Calculated properties

PBEsol at r2SCAN's lattice predicts that Hf on Si's site next to Mg on Si's site in beta-Si3N4 [P63/m] (charge 0, C1 symmetry, local vibrational mode: the 3rd highest of 4, mostly of atoms other than the defect's Mg, in a phonon gap) (remark: its lab check passed, but had no case like this) has a harmonic wavenumber of 780 1/cm. RPBE at r2SCAN's lattice predicts that the Al_Y–Hᵢ center in C-type Y₂O₃ (charge +1, C1 symmetry, local vibrational mode: the 2nd highest of 6, a bend or wag of H across its bond to O) (remark: the structure may be metastable in r2SCAN) has a harmonic wavenumber of 1029 1/cm. rev-vdW-DF2 predicts that the band of the wag of SiH2 bonded to Ge and Si (mixed with the twist of SiH2 bonded to Ge and Si; one mode per cell) at the reacting site after the step Si2H6(g) → Si2H5* + H* (at the two atoms of one dimer (bare Si and bare Ge)) on clean Si(001)-(2×1) surface (cell area 2.4 nm²) (remark: the product may have lower forms) has a harmonic wavenumber of 617 1/cm. PBEsol predicts that the band of the rock of GeH3 bonded to Ge (2 modes per cell) at the reacting site after the step GeH4(g) → GeH3* + H* (at two bonded surface atoms (bare Ge and bare Ge)) on otherwise H-terminated Ge(110) (cell area 1.4 nm²) (remark: the product may have lower forms) has an intensity-weighted mean harmonic frequency of 434 1/cm. rev-vdW-DF2 gives the band of the rock of NH2 bonded to Al (mixed with the wag of NH2 bonded to Al; the higher in wavenumber of 2 such; one mode per cell) at the reacting site after the step N-H* + HfCl4 → N-HfCl3* + HCl on AlN(10-10), with one NH2 on each top Al and one H on each top N (0.9 nm² cell) (remark: the product may have lower forms) a harmonic wavenumber of 781 1/cm. r2SCAN predicts that the Sr_Hf–Hᵢ center in ordered Hf₀.₅Zr₀.₅O₂ [No. 7] (polar orthorhombic phase, Hf and Zr in alternate (001) planes, charge -1, C1 symmetry, local vibrational mode: the highest of 2, mainly a stretch of O-H) has a harmonic wavenumber of 3613 1/cm, a harmonic vibrational frequency of the deuterated defect (H → D) of 2626 1/cm and an ω_harm (¹⁶O→¹⁸O, one O at 0.97 Å from defect H) of 3602 1/cm. r2SCAN+rVV10 gives the band of the antisymmetric Hf-O stretch of OH bonded to Hf (one mode per cell) at the reacting site before the step Hf-O-H* + SiH3(NiPr2) → Hf-O-SiH3* + HNiPr2 (earlier: HfCl4 binds at O-H and loses Cl as HCl, then H2O replaces the grafted group's Cl with OH, releasing HCl (three times)) on α-cristobalite SiO₂(101) with a single-silanol density of 4.9 nm⁻² (cell area 1.6 nm²) (remark: such values missed their lab check in r2SCAN+rVV10; less sure, as it couples to atoms that were held) a harmonic wavenumber of 552 1/cm and a harmonic band position after H → D exchange of 535 1/cm. rev-vdW-DF2 gives the band of the wag of NH2 bonded to Ga (mixed with the torsion of NH3 bonded to Ga; torsion of NH2 bonded to Ga; the 3rd highest in wavenumber of 3 such; 2 modes per cell) on GaN(0001), with NH2 on three in four of the top Ga atoms and NH3 on the rest (1.0 nm² cell) (remark: the slab has an unscreened polarization field) an intensity-weighted mean harmonic frequency of 592 1/cm. rev-vdW-DF2 predicts that the band of the As-S stretch of S bonded to As and two Ga (mixed with the symmetric Ga-S stretch of S bonded to As and two Ga; one mode per cell) on GaAs(100)-(2×2), ending in As-S pairs (cell area 1.3 nm²) has a harmonic wavenumber of 289 1/cm. PBEsol at r2SCAN's lattice gives the C_Si defect in 4H-SiC (4H polytype, charge 0, C3v symmetry, local vibrational mode: the 2nd highest of 3, 2-fold degenerate, in a phonon gap) (remark: its lab check passed, but had no case like this) a harmonic wavenumber of 711 1/cm. r2SCAN predicts that the C_Al–Ga_Al center in corundum (Al₂O₃) (charge +1, C1 symmetry, local vibrational mode: the 2nd highest of 3) (remark: its lab check passed, but had no case like this) has a harmonic wavenumber of 1394 1/cm and a harmonic frequency with ¹³C substituted for ¹²C at the defect C atom of 1353 1/cm. rev-vdW-DF2 predicts that the band of the O-H stretch of hydrogen-bonded OH bonded to Hf (one mode per cell) on a-HfO₂ surface at a coverage of 6.7 OH/nm² (cell area 1.2 nm²) (remark: such values missed their lab check in r2SCAN+rVV10; one small patch, and a learned potential made the glass) has a harmonic wavenumber of 3516 1/cm. ωB97X-D3(BJ) gives gaseous ZrCl(OH)⁻ (doublet, anion of: chloro(hydroxo)zirconium) a harm. freq. (mode 1/6, ascending) of 30 1/cm, a harm. freq. (mode 2/6, ascending) of 312 1/cm, a harm. freq. (mode 3/6, ascending) of 314 1/cm, a harm. freq. (mode 4/6, ascending) of 324 1/cm, a harm. freq. (mode 5/6, ascending) of 620 1/cm and a harm. freq. (mode 6/6, ascending) of 4039 1/cm. r2SCAN gives the F_O–Hᵢ center in m-ZrO₂ (charge 0, at a 3-fold site of O, C1 symmetry, local vibrational mode: the highest of 3) a harmonic wavenumber of 1378 1/cm, a harmonic vibrational frequency (72-site supercell, single k-point) of 1361 1/cm and a harmonic vibrational frequency of the deuterated defect (H → D) of 991 1/cm. ωB97X-D3(BJ) gives gaseous ClO3⁺ (singlet, cation of: chlorine trioxide) a harm. freq. (mode 1/6, ascending) of 490 1/cm, a harm. freq. (mode 2/6, ascending) of 548 1/cm, a harm. freq. (mode 3/6, ascending) of 548 1/cm, a harm. freq. (mode 4/6, ascending) of 1089 1/cm, a harm. freq. (mode 5/6, ascending) of 1416 1/cm and a harm. freq. (mode 6/6, ascending) of 1417 1/cm. RPBE at r2SCAN's lattice gives the Hᵢ defect in C [No. 227] (charge 0, D3d symmetry, local vibrational mode: the only one) (remark: rough, as the stretch pulls hard on its neighbours) a harmonic wavenumber of 2765 1/cm.